## strontium oxide (SrO2) [C2/c]
DFT (r2SCAN) results
static ε_r: 9